Task: estimate the DFT (PBEsol) result for a (010)-oriented surface of LaRu2B2 (space group Fddd) (4.5-Å-thick slab).
Answer: density of states within about 0.2 eV of the Fermi level 0.679 states/eV per atom